| crystal | space group | case | method | remark | result | experiment |
|---|---|---|---|---|---|---|
| HfSSe | #156 | -2.4% isotropic strain within the (0001) plane | rVV10 | - | energy relative to the unstrained cell 13.31 meV/atom; mean in-plane stress, positive in tension -3.715 GPa | - |
| In6WO12 | #148 | - | DFT-PBEsol | without LO-TO splitting | highest zone-center phonon 800 cm⁻¹ | - |
| zircon-type scandium orthovanadate | - | - | PET-OMat-S (machine-learned potential) | - | mean lattice thermal conductivity at 300 K 2.869 W/(m K); lattice thermal conductivity across the c axis at 300 K 2.847 W/(m K); lattice thermal conductivity along the c axis at 300 K 2.913 W/(m K); mean lattice thermal conductivity at 300 K with a single isotope of each element 2.872 W/(m K) | - |
| TaRuNiCu | #47 | -0.8% isotropic strain within the (001) plane | DFT-r2SCAN | - | lowest optical phonon at the zone centre (negative if imaginary) 142.1 cm⁻¹ | - |
| Pd2CuSn2 | #164 | - | WC | - | lowest optical phonon at the zone centre (negative if imaginary) 81.91 cm⁻¹ | - |
| lithium aluminium oxide (LiAlO2) | #122 | - | HISS | - | lowest optical phonon at the zone centre (negative if imaginary) 311.8 cm⁻¹ | - |
| YScAlN3 | #156 | uniaxial strain ∥ [1-100]: +2.4% | rev-vdW-DF2 | - | energy relative to the unstrained cell 5.060 meV/atom; uniaxial stress, positive in tension 5.808 GPa | - |
| ordered Hf0.5Ti1.5CAs | #156 | - | DFT-PBEsol | without LO-TO splitting | highest zone-center phonon 595 cm⁻¹ | - |
| wurtzite zinc monoxide | #186 | -1.5% isotropic strain within the (10-10) plane | DFT-HSE06 | - | calculated smallest direct gap 2.517 eV | unstrained ZnO (P63mc): band gap = 3.44 eV |
| ordered MgS0.2Se0.8 | #160 | - | SevenNet-l3i5+D3(BJ) (machine-learned potential) | - | formation energy -1.3 eV per atom | - |
| Na2AgI3 | #71 | - | DFT-r2SCAN | - | volume 32 Å³ per atom | - |
| FrFeF6 | #148 | using the FrOsF6 cell parameters | DFT-HSE06 | - | magnetic moment 0.4 μB per atom | - |